A suspended (112)-oriented film, 0.68 nm in thickness, of NbAs [I41md] (non-symmetric slab, 6 layers of atoms, niobium-terminated upper face decorated with ordered fluorine adatoms at an areal density of 3.2 nm⁻²) was studied in PBEsol on rescaled r2SCAN geometries (remark: not checked against measurements), where its adsorption energy per F atom relative to ½ F2 (negative = bound, no ZPE) equals -4.76 eV.

Co_3 on Si(100)-(2×1) fully terminated by Cl at one Cl per dimer atom (lowest energy found, reactions with the surface allowed) was studied in r2SCAN+rVV10 (remark: this method missed its lab check; an atom lies within the surface; the lowest form lies wholly beneath the top layer; it reacts with the surface, and a lower structure may well be missing; the reference is hcp Co, though this method puts fcc lower), where its formation energy per metal atom (reference: bulk metal) equals 0.90 eV.

wurtzite Zn0.67Mg0.33O with 4.17% Be on the cation sublattice (zero pressure, one Zn30Mg16Be2O48 SQS) was studied in r2SCAN+rVV10 (remark: not checked against measurements), where its static relative permittivity εr normal to c at constant strain equals 7.31 and its low-frequency dielectric constant for E ∥ c, clamped cell equals 8.23.

Within finite-field PBEsol, those unreacted O-H bonds that were held in place (1 per cell) around the step O-H* + (O)2Hf(NEtMe)2* → (O)3Hf(NEtMe)* + HNEtMe (earlier: Hf(NEtMe)4 binds at O-H and loses NEtMe as HNEtMe, then the grafted group loses NEtMe as HNEtMe to another O-H) on amorphous SiO2 surface carrying 4.1 × 10¹⁴ OH/cm² (1.5 nm² per periodic cell) (remark: not checked against measurements; one small patch, and a learned potential made the glass; each bond is taken as a local mode) is found to have a total IR intensity of their stretching modes before the reaction step (electric field normal to the surface) of 0.0 km/mol.

Within rev-vdW-DF2, the band of the antisymmetric deformation of CH3 bonded to O (mixed with the umbrella of CH3 bonded to O; 4 modes per cell) at the reacting site after the step O-H* + SiPh(OMe)3 → O-SiPh(OMe)2* + MeOH on hydroxylated α-Al2O3(0001) surface with 15.3 bridging OH groups per nm² (1.4 nm² per periodic cell) (remark: not checked against measurements; the product may have lower forms) is found to have an out-of-plane IR intensity per cell of 4.0 km/mol.

An O atom (bonded to 1 In and 3 Zn; 3.13 Å from the defect) at an O vacancy with one H 2.3 Å away (charge -1; as H on metal; the missing O was bonded to 1 In and 3 Zn; the metals nearest to the vacant site are In at 1.9 Å, Zn at 2.0 Å, Zn at 2.2 Å, Zn at 2.2 Å and In at 3.0 Å) in amorphous indium zinc oxide with an atomic In:Zn ratio of 1:1 was studied in r2SCAN (remark: such values missed their lab check; a learned potential made the glass; it may ionize in a larger cell; metals trap two of the electrons, and in HSE06 such forms are almost never as stable as charge +1), where its ¹⁷O C_Q equals -1.63 MHz and its electric field gradient asymmetry parameter equals 0.57.

the loss of one H atom from adsorbed RuH2(PF3)4 to the Ru(0001) surface, leaving RuH(PF3)4* and H*, at an oxygen precoverage of 7.5 atoms per nm² (slab cell with a surface area of 1.59 nm²) was studied in optB88-vdW//rev-vdW-DF2 (remark: the same calculation in rev-vdW-DF2 missed its lab check on clean surfaces' barriers), where its TS energy vs. gas-phase reactant equals -0.61 eV.

Within PBEsol, Ni [Fm-3m] (sheared along [1-10] on (111), cell otherwise free to relax) is found to have a ρv² of the slowest elastic wave under 12.2% shear strain of 10.3 GPa.

The carbon recoil atom in SiC [P63mc] (4H polytype, PKA on one of the inequivalent sites with 4 Si nearest neighbors, 192-atom supercell at 0 K, recoil along [0.01 0.04 -0.05 1], 69° from the direction to a bonded neighbor, impact parameter 0.1 Å with the Si atom 3.1 Å ahead, single trajectory at a PKA energy of 67.5 eV) was studied in r2SCAN molecular dynamics, where its PKA displacement at t = 269.81 fs equals 0.41 angstrom, its PKA displacement at t = 405.25 fs equals 0.29 angstrom and its PKA displacement at t = 609.22 fs equals 0.47 angstrom.

a C dangling bond (backed by three Si, a C adatom over a second-layer C) with added H near the interface of nitrided SiO2 on the polar faces of 4H-SiC (0.4 Å into the amorphous SiO2 from interface 1, the Si face, (0001), of 4H-SiC against nitrided SiO2) was studied in r2SCAN (remark: one site in one model; a lower structure may be missing; the defect moves or rebonds away from this site; the same calculation in HSE06 missed its lab check), where its dissociation energy for release of a free H atom, defect charge q = +1 in both initial and final states equals 2.14 eV.

An O atom (bonded to 3 Ga; 3.68 Å from the defect) at an O vacancy (charge +2; the missing O was bonded to 3 Ga; nearest metals Ga at 1.6 Å, Ga at 2.1 Å, Ga at 2.2 Å, Ga at 3.1 Å and Ga at 3.3 Å) in amorphous form of Ga2O3 was studied in HSE06 on r2SCAN geometries (remark: such values missed their lab check; a learned potential made the glass; includes a lasting rearrangement of the glass), where its ¹⁷O C_Q equals 6.39 MHz.

a 3-atom Nb cluster on bare C54-TiSi2(001) (lowest energy found, reactions with the surface allowed) was studied in r2SCAN+rVV10 (remark: this method missed its lab check; may include a change of the surface itself; it reacts with the surface, and a lower structure may well be missing; the thin slab distorts; the surface is metastable, as it has a lower form), where its average adatom–adatom binding energy per atom of the cluster, isolated-adatom reference (positive = attractive) equals -1.63 eV, its formation energy per metal atom (reference: bulk metal) equals -0.30 eV and its Eb/n relative to isolated gas-phase atoms (positive = bound) equals 7.06 eV.

Within LC-ωPBE-D3(BJ)/SMD//B3LYP-D4, the aqueous cleavage of the In-O bond of InF2(H2O)-OIn(OH)2(H2O) (a cluster model of In2O3) by HF2⁻ (3 further explicit waters, etchant at 1 mol/L, a path on which the metal first binds the new group) (remark: this method missed its lab check; the change with temperature is unreliable; the metal has fewer neighbors than in many solids, so may react far more easily than its film; the metal may hold too few waters; ωB97M-V's barriers on metals are below measured ones; forms with a further bridge, which can be much lower, were left out) is found to have a per-bond log10 TST rate (rate in s⁻¹) for 1 M etchant at T = 80 °C of 5.9.

An Al(Sc) center in bixbyite Sc2O3 (q = -1, point group C1, approximately S6) was studied in HSE06 at r2SCAN's lattice, where its mean separation of the defect's aluminum atom from 5 neighbouring oxygen atoms equals 1.962 angstrom.

Within HSE06, the (F(O) + F(O)) complex in monoclinic ZrO2 (charge +1, spin 1/2, on the O site with 3 Zr at a mean 2.09 Å and the O site with 3 Zr at a mean 2.09 Å, about C1 symmetry, nucleus: O with 4 Zr at 2.13 to 2.30 Å, 2.13 Å from the atom with the most spin) is found to have a ¹⁷O isotropic hyperfine coupling constant of 0.92 MHz, an anisotropic ¹⁷O hyperfine coupling constant b (A∥ = a + 2b) of -7.38 MHz, a ¹⁷O nuclear quadrupole coupling e²Qq/h of 0.55 MHz, an asymmetry parameter η of 0.63, a net unpaired spin inside the atomic Voronoi polyhedron of 0.079 electrons and a local p-channel spin population (PAW-sphere projection) of 0.019 electrons.

Within r2SCAN+rVV10, a 3-atom Co cluster on the clean C-type (bixbyite) In2O3(111) surface (lowest energy found, reactions with the surface allowed) (remark: this method missed its lab check; it reacts with the surface, and a lower structure may well be missing; its magnetic state differs between methods; the reference is hcp Co, though this method puts fcc lower) is found to have a formation energy per metal atom (reference: bulk metal) of 1.27 eV.

the surface reaction AlClI3* → AlClI2* + I* over θ-CuAl2(101) (Al/Cu termination) was studied in harmonic transition-state theory on rev-vdW-DF2 (remark: this method missed its lab check on barriers), where its log10 of the forward rate coefficient in s⁻¹ at 200 °C equals 9.4, its log10 of the forward rate coefficient in s⁻¹ at 300 °C equals 10.0, its log10 of the forward rate coefficient in s⁻¹ at 400 °C equals 10.3 and its common logarithm of the rate constant of the back reaction in s⁻¹ per site, at 300 °C and unit coverages equals 2.4.

An O atom (neighbours Zn at 1.91 Å (which has 4 O), In at 2.04 Å (5 O), In at 2.11 Å (5 O)) in a-In–Ga–Zn–O with cation ratio In:Ga:Zn = 3:1:2 (defect-free, melt-quenched sample 5, broadened by 1 eV, energy scale aligned to the experimental peak of ZnO) was studied in r2SCAN with half a core hole (remark: not checked against measurements; a learned potential made the glass), where its oxygen K-edge photoabsorption cross section at peak 1 of 3 equals 0.92 Mb, its X-ray absorption cross-section σ at the 2nd of 3 O K-edge peaks equals 0.97 Mb and its maximum cross-section of the 3rd of 3 peaks in the O K-edge absorption spectrum equals 0.70 Mb.

solid Fe(C10H14O2)(CO)3 (C10H14O2 has SMILES CCCC(=O)OC1=CC=CCC1) (molecular solid, P21/c, 4 f.u. per primitive cell) was studied in rev-vdW-DF2, where its mean Fe–C bond distance equals 1.950 angstrom, its shortest intermolecular O···C distance equals 3.04 angstrom, its closest intermolecular H···H contact equals 2.18 angstrom, its shortest intermolecular O···H distance equals 2.48 angstrom and its shortest intermolecular Fe···C distance equals 4.34 angstrom.

Substitutional W on the C site at the 90° Shockley partial dislocation in C [Fd-3m] (Burgers vector 1/6⟨112⟩, line along ⟨110⟩, glide plane (111), core structure: glide set, with the double-period reconstruction, one defect per 10.1 Å of line) was studied in HSE06 on r2SCAN geometries (remark: the same calculation in r2SCAN missed its lab check in Si), where its dislocation binding energy of the defect with charge 0, positive if attractive equals 5.70 eV, its dislocation binding energy of the defect with charge +1, positive if attractive equals 5.33 eV and its dislocation binding energy of the defect with charge -1, positive if attractive equals 6.18 eV.

The reaction OH(surface) + HBr(g) → Br(surface) + H2O(g) on rutile SnO2(110) hydroxylated with 4.7 terminal + 4.7 bridging OH nm⁻², with 4.7 OH nm⁻² exchanged for Br (1.29 nm² slab cell) was studied in r2SCAN+rVV10 (remark: not checked against measurements; sensitive to the slab's thickness), where its cumulative average reaction energy up to this coverage, starting from zero equals -0.28 eV and its ΔEr averaged over the coverage interval starting at 2.3 nm⁻² and ending at this coverage equals -0.12 eV.

Within LAK on r2SCAN geometries, an O atom (bonded to 2 Ga and 1 Zn; 2.41 Å from the defect) at interstitial H (charge -1; as H on metal; nearest metals Zn at 1.7 Å, Ga at 1.8 Å, Zn at 2.6 Å, Ga at 2.7 Å and Zn at 2.7 Å) in amorphous gallium zinc oxide with an atomic Ga:Zn ratio of 1:1 (remark: such values missed their lab check; a learned potential made the glass; usually not the lowest form at this charge) is found to have a ¹⁷O C_Q of 4.89 MHz.

B on Al's site next to a vacancy of N in wurtzite AlN [P63mc] (charge +2, Cs symmetry, local vibrational mode: the 2nd highest of 2) was studied in r2SCAN, where its change in harmonic wavenumber when the defect's boron-11 atom is replaced by boron-10 equals 27.6 cm-1.

Within PBEsol on HSE06 geometries, the (H(i) + Li(Ga)) complex in wurtzite GaN (charge 0, spin 1/2, about Cs symmetry, nucleus: Ga with 4 N at 1.93 to 1.98 Å and 1 Li at 2.69 Å, 1.98 Å from the atom with the most spin) (remark: the isotropic part lacks core polarization) is found to have an isotropic hf interaction constant a of ⁶⁹Ga of -57.6 MHz and an axial hyperfine coupling constant b of ⁶⁹Ga (with A∥ = a + 2b) of 1.71 MHz.